Calculated properties

Task: estimate the r2SCAN+U result for triclinic MgCoB2O5 [P-1].
Answer: computed smallest direct band-gap energy Eg,dir 3.68 eV

Task: estimate the DFT-r2SCAN result for CaMg5Bi3 [P63/mmc].
Answer: formation energy from the elements -0.2 eV atom⁻¹

Task: estimate the r2SCAN+U result for triclinic Ni2Rh2O5 [P1].
Answer: formation energy from the elements -1.0 eV atom⁻¹

Q: What does r2SCAN+rVV10 give for monoclinic Mg3VN2Se2 [P2_1/c]?
A: The formation energy from the elements is -1.2 eV atom⁻¹.

Task: estimate the DFT-r2SCAN result for orthorhombic CoRhSi [Cmcm].
Answer: shear elastic modulus 86 GPa and modulus of elasticity in tension 228 GPa

Task: estimate the DFT-r2SCAN result for tetragonal TiFeAl2 [I4/mmm].
Answer: shear elastic modulus 37 GPa and modulus of elasticity in tension 101 GPa

Q: What does DFT-r2SCAN give for NiPd5B [Cm]?
A: The K0 is 169 GPa.

Q: What does r2SCAN+U give for tetragonal Mn4PtAl2B4O12 [I-42m]?
A: The mass density is 4.36 g/cm^3 and the energy above the lowest-energy combination of other phases is 71 meV per atom.

Task: estimate the DFT-r2SCAN result for tetragonal MnCoGe [P4/nmm].
Answer: formation energy from the elements -0.2 eV atom⁻¹

Task: estimate the DFT-HSE06 result for SrLaCu2O4 [Pmma].
Answer: site magnetic moment (max.) 0.67 μB, spontaneous magnetization 0.00 T and energy of the lowest non-ferromagnetic order relative to the ferromagnetic state -201 meV per magnetic atom

Task: estimate the DFT-r2SCAN result for the triclinic Tm4B3C4(110) surface [P-1].
Answer: surface formation energy 1.3 J/m²

Task: estimate the DFT-r2SCAN result for rhombohedral Y3ScO6 [R-3].
Answer: net magnetic moment μ 0.0 Bohr magnetons per atom

Q: What does DFT-r2SCAN give for tetragonal Co2CuAl3 [P4/mmm]?
A: The computed band-gap energy is 0.0 eV.

Q: What does r2SCAN+rVV10 give for triclinic Ni2TeS2 [P-1]?
A: The formation energy from the elements is -0.4 eV atom⁻¹.

Q: What does PBEsol+DMFT at 600 K with a fixed double counting, paramagnetic give for Fe6AlGe [P4/mmm]?
A: The Eg (DMFT, paramagnetic) is 0.0 eV, the DMFT quasiparticle mass enhancement m*/mb is 4.29, the Sommerfeld parameter γ per f.u. in dynamical mean-field theory (DMFT) is 251.4 mJ/(mol K²), the max. local √⟨m_z²⟩ (DMFT) is 2.27 μB and the largest screened local moment along one axis from paramagnetic DMFT is 1.68 μB.

Q: What does DFT-r2SCAN give for monoclinic Ti3W [P2_1/m]?
A: The excess of occupied over unoccupied states in the immediate vicinity of EF is 1 % and the lesser of the two DOS values on either side of the Fermi level is 1.33 per eV per atom.

Q: What does DFT-r2SCAN give for tetragonal NbFe2Au7 [P4/nmm] (remark: the magnetic order is undecided)?
A: The site magnetic moment (max.) is 3.10 μB, the spontaneous magnetization is 0.39 T, the magnitude of the spin polarization at the Fermi level is 19 % and the energy of the lowest non-ferromagnetic order relative to the ferromagnetic state is 0.0 meV per magnetic atom.

Task: estimate the DFT-r2SCAN result for the tetragonal Cs2Au2Sn(110) surface [I4_1/amd] (remark: perhaps lowered by a distortion).
Answer: surface formation energy 0.3 J/m²

Task: estimate the r2SCAN+U+rVV10 result for monoclinic VN2O7 [C2/m].
Answer: volume per atom 13 A^3/atom

Q: What does r2SCAN+U give for Y2Cu2O5 [P42/m]?
A: The mass density is 5.99 g/cm^3.

Q: What does r2SCAN+rVV10 give for orthorhombic Fr2PtSb2 [Cmcm]?
A: The K0 is 19 GPa.

Task: estimate the DFT-r2SCAN result for trigonal TcAu2Tl5 [P3].
Answer: net magnetic moment μ 0.0 Bohr magnetons per atom

Task: estimate the DFT-r2SCAN result for monoclinic Zr2GeO6 [P2_1/c].
Answer: formation energy from the elements -3.1 eV atom⁻¹

Task: estimate the DFT-r2SCAN result for Be3N2 [R-3c].
Answer: formation energy from the elements -1.0 eV atom⁻¹
Experiment gives Be3N2 (Ia-3) a formation enthalpy of -1.17 eV/atom (from heat of explosion of lead azide-metal powder mixtures, explosion calorimetry).

Task: estimate the r2SCAN+rVV10 result for triclinic In2Ge2Te5 [P1].
Answer: volume per atom 32 A^3/atom

Q: What does DFT-r2SCAN give for BaPd3Si5 [P63mc]?
A: The mass density is 6.12 g/cm^3, the energy above the lowest-energy combination of other phases is 128 meV per atom, the cohesive energy Ec is 4.60 eV atom⁻¹ and the total density of states (TDOS) at EF is 0.43 per eV per atom.

Q: What does DFT-r2SCAN give for Sc2MoO6 [P212121]?
A: The net magnetic moment μ is 0.0 Bohr magnetons per atom.

Task: estimate the r2SCAN+rVV10 result for monoclinic Hf2O3Se [P2_1/m].
Answer: computed smallest direct band-gap energy Eg,dir 3.17 eV

Task: estimate the DFT-r2SCAN result for cubic HfFeCu2 [Fm-3m].
Answer: formation energy from the elements 0.0 eV atom⁻¹

Task: estimate the DFT-r2SCAN result for rhombohedral ScInO3 [R-3].
Answer: volume per atom 12 A^3/atom

Task: estimate the DFT-r2SCAN result for orthorhombic In2MoO6 [Pbcn].
Answer: formation energy from the elements -1.9 eV atom⁻¹

Q: What does DFT-r2SCAN give for orthorhombic FePtSi [Pnma]?
A: The mass density is 11.24 g/cm^3, the energy above the lowest-energy combination of other phases is 83 meV per atom, the cohesive energy Ec is 5.43 eV atom⁻¹ and the total density of states (TDOS) at EF is 0.31 per eV per atom.